Crystal, Space group, Functional, Formation energy from the elements [eV atom⁻¹]
Hf2Zr3NbN6, "P3m1, trigonal", PBE, -1.60